1. clean Si(100)-p(2×2) with buckled dimers, surface Si atom (bonded to 3 Si, and to Ga of the adsorbate; 0.2 Å below the adsorbate-free surface's top heavy atom) beside reacted GaMe3 (split into C2H6Ga (on Si) and CH3 (on Si)), surface concentration Γ = 0.85 nm⁻²: r2SCAN ΔSCF on r2SCAN+rVV10 geometries (remark: its lab check passed, but had no case like this; other products may be lower) silicon 2p3/2 ionisation energy referred to the adsorbate-free surface's vacuum level after calibration against a single measured line 104.17 eV, Si 2p3/2 binding energy shift relative to the substrate peak -0.08 eV, initial-state contribution to the Si 2p3/2 core-level shift relative to the substrate peak -0.12 eV, final-state contribution to the Si 2p3/2 core-level shift relative to the substrate peak 0.04 eV
2. silanol-terminated SiO₂ (α-cristobalite, (101) face) with 4.9 single ≡Si–OH sites per nm², Si atom (in Cl3H2HfO3Si; bonded to 3 O, and to O of the surface) of the adsorbed product of the step Si-O-H* + HfCl4 → Si-O-HfCl3* + HCl (earlier: SiCl4 binds at O-H and loses Cl as HCl, then H2O replaces the grafted group's Cl with OH, releasing HCl (three times)), surface concentration Γ = 0.61 nm⁻²: r2SCAN ΔSCF on r2SCAN+rVV10 geometries (remark: its lab check passed, but had no case like this; the product may have lower forms) silicon 2p3/2 ionisation energy referred to the adsorbate-free surface's vacuum level after calibration against a single measured line 108.27 eV, Si 2p3/2 binding energy shift relative to the substrate peak -0.38 eV, initial-state contribution to the Si 2p3/2 core-level shift relative to the substrate peak -0.51 eV, final-state contribution to the Si 2p3/2 core-level shift relative to the substrate peak 0.13 eV
3. Si0.5Ge0.5(100)-(2×1), with one H on each dimer atom, surface Si atom (bonded to H and 2 Si, and to C of the adsorbate; 0.1 Å below the adsorbate-free surface's top heavy atom) beside reacted InMe3 (split into CH3In (on Ge) and 2 × CH3 (on Si)), coverage 0.82 per nm²: r2SCAN ΔSCF on r2SCAN+rVV10 geometries (remark: its lab check passed, but had no case like this; one random arrangement of the alloy; other products may be lower) silicon 2p3/2 ionisation energy referred to the adsorbate-free surface's vacuum level after calibration against a single measured line 104.27 eV, Si 2p3/2 binding energy shift relative to the substrate peak 0.32 eV, initial-state contribution to the Si 2p3/2 core-level shift relative to the substrate peak -0.17 eV, final-state contribution to the Si 2p3/2 core-level shift relative to the substrate peak 0.49 eV
4. clean CoSi₂(111) surface with Si–Co–Si trilayer termination, surface Si atom (bonded to 3 Co and 3 Si, and to Si of the adsorbate; level with the adsorbate-free surface's top heavy atom; one of 2 alike) beside reacted SiH2I2 (split into SiH2 (on Co and Si) and 2 × I (on Co and Si)), surface concentration Γ = 0.91 nm⁻²: RPBE ΔSCF on r2SCAN+rVV10 geometries (remark: its lab check passed, but had no case like this; other products may be lower) silicon 2p3/2 electron binding energy below the Fermi level after calibration against a single experimental peak 99.18 eV, Si 2p3/2 binding energy shift relative to the substrate peak -0.32 eV
5. bare (0001) β-Si₃N₄, surface Si atom (bonded to 3 N, and to Cl of the adsorbate; 0.3 Å below the adsorbate-free surface's top heavy atom; Si-N 1.69 to 1.75 Å, Si-adsorbate Cl 2.17 Å) beside intact adsorbed AlCl3, surface concentration Γ = 0.67 nm⁻²: r2SCAN ΔSCF on r2SCAN+rVV10 geometries (remark: its lab check passed, but had no case like this; the surface is metastable, as it has a lower form; at best metastable, as a reacted form is lower) silicon 2p3/2 ionisation energy referred to the adsorbate-free surface's vacuum level after calibration against a single measured line 108.12 eV, Si 2p3/2 binding energy shift relative to the substrate peak 1.31 eV, initial-state contribution to the Si 2p3/2 core-level shift relative to the substrate peak 1.33 eV, final-state contribution to the Si 2p3/2 core-level shift relative to the substrate peak -0.02 eV
6. clean RuAl(110) surface, Si atom (in C5H16NSi2; bonded to N and 2 C, and to Ru of the surface) of reacted SiMe3(NHSiMe3) (split into C5H16NSi2 (on Ru) and CH3 (on Ru)), surface concentration Γ = 1.00 nm⁻²: RPBE ΔSCF on r2SCAN+rVV10 geometries (remark: its lab check passed, but had no case like this; other products may be lower) silicon 2p3/2 electron binding energy below the Fermi level after calibration against a single experimental peak 99.98 eV
7. bare NiSi (010) substrate (Pnma axes, b < a, c), surface Si atom (bonded to 4 Ni and Si, and to O of the adsorbate; 0.2 Å above the adsorbate-free surface's top heavy atom; one of 3 alike) beside intact adsorbed RuO4, surface concentration Γ = 0.89 nm⁻²: RPBE ΔSCF on r2SCAN+rVV10 geometries (remark: its lab check passed, but had no case like this; the thin slab distorts; the surface is metastable, as it has a lower form; partly dissociated, with a bond stretched by over 18%; at best metastable, as a reacted form is lower) silicon 2p3/2 electron binding energy below the Fermi level after calibration against a single experimental peak 99.68 eV, Si 2p3/2 binding energy shift relative to the substrate peak 0.00 eV
8. bare cubic TaN(100), distorted, Si atom (bonded to N and 3 C) of intact adsorbed SiMe3(NMe2), coverage 0.65 per nm²: r2SCAN ΔSCF on r2SCAN+rVV10 geometries (remark: its lab check passed, but had no case like this; the thin slab distorts; the surface is metastable, as it has a lower form; the slab is probably too thin, so it may be 0.4 eV off; at best metastable, as a reacted form is lower; the hole is probably overscreened in this small cell) silicon 2p3/2 electron binding energy below the Fermi level after calibration against a single experimental peak 102.52 eV